Calculations on VHfCSi in No. 31 with PBEsol yield a bulk resistivity at room temperature of 90.6 micro-ohm cm.

Calculations on CoZrGe2Si2 in No. 160 (with the lattice vectors of TiCoGe2Si2) with PBEsol yield a bulk resistivity at room temperature of 18.3 micro-ohm cm.